α-quartz SiO<sub>2</sub>(0001) surface at a geminal hydroxyl coverage of 9.7 nm⁻², Al atom (bonded to 2 C and Cl, and to O of the surface) of intact adsorbed AlMe2Cl, surface concentration Γ = 0.70 nm⁻²
functional: r²SCAN ΔSCF on r²SCAN+rVV10 geometries
remark: its lab check passed, but had no case like this; its calibration, in a metal, may not carry over
E<sub>B</sub>(Al 2p3/2) (adsorbate-free surface E<sub>vac</sub> = 0, calibrated to one experimental line): 78.90 eV

elementary step *IrF<sub>6</sub> + *AlH<sub>2</sub> → *IrF<sub>5</sub> + *AlH<sub>2</sub>F on the Ir(111) surface
functional: optB88-vdW//rev-vdW-DF2
remark: the same calculation in rev-vdW-DF2 missed its lab check; a bond is so stretched that an adsorbate may be little more than its pieces; a lower path, on which other bonds change too, may exist
transition-state energy relative to the separately adsorbed reactants: 0.22 eV